CrNa$_2$PN$_4$ in I$\bar{4}$, #82 | r2SCAN | net magnetization 0.12 μB per atom
intermetallic Y$_{12}$MgFe$_6$ in Im$\bar{3}$, #204 | r2SCAN | net magnetization 0.44 μB per atom
Ti2CrCo in Fm-3m | r2SCAN | net magnetization 0.60 μB per atom
rubidium neptunium oxide (Rb$_6$NpO$_6$) in R$\bar{3}$, #148 | r2SCAN | net magnetization 0.08 μB per atom
MgInF6 in Fm-3m | r2SCAN | net magnetization 0.12 μB per atom
cesium sodium vanadium selenide (CsNaVSe$_3$) in Cmcm, #63 | r2SCAN+rVV10 | net magnetization 0.17 μB per atom
CsTl2V3F12 in R-3m | r2SCAN+U | net magnetization 0.33 μB per atom
cesium lithium chromium hydride (Cs$_2$LiCrH$_6$) in P$\bar{3}$m1, #164 | r2SCAN | net magnetization 0.00 μB per atom
KLi2UBr6 in C2/c | r2SCAN+U | net magnetization 0.30 μB per atom
V4O5F7 in P1 | r2SCAN+U | net magnetization 0.06 μB per atom
HfCoAs2 in P4/nmm | r2SCAN | net magnetization 0.26 μB per atom
Rb3KVCl6 in R-3c | r2SCAN+U+rVV10 | net magnetization 0.00 μB per atom
KLiVCl6 in C2 | r2SCAN+U+rVV10 | net magnetization 0.11 μB per atom
calcium manganese oxide (CaMn$_3$O$_6$) in P2$_1$/c, #14 | r2SCAN+U | net magnetization 0.00 μB per atom
manganese iron germanide (Mn$_2$FeGe) in P4/mmm, #123 | r2SCAN | net magnetization 0.00 μB per atom
Pd3SbO8 in R-3m | r2SCAN | net magnetization 0.07 μB per atom
Mg2CrRh9 in P4/mmm | r2SCAN | net magnetization 0.00 μB per atom
sodium europium cobalt hydride (NaEuCoH$_6$) in F$\bar{4}$3m, #216 | r2SCAN | net magnetization 0.78 μB per atom
sodium chromium vanadium oxide (Na$_4$Cr$_3$VO$_8$) in R$\bar{3}$m, #166 | r2SCAN+U | net magnetization 0.00 μB per atom
radium cadmium osmium oxide (Ra$_2$CdOsO$_6$) in Fm$\bar{3}$m, #225 | r2SCAN | net magnetization 0.00 μB per atom
intermetallic Fe$_{14}$CoAl in Cmmm, #65 | r2SCAN | net magnetization 2.39 μB per atom
nickel tin sulfide (Ni$_3$SnS$_4$) in C2, #5 | r2SCAN | net magnetization 0.00 μB per atom
intermetallic Mn$_6$CoNi in P4/mmm, #123 | r2SCAN | net magnetization 0.88 μB per atom
NiGaTe2 in I-42d | r2SCAN+rVV10 | net magnetization 0.12 μB per atom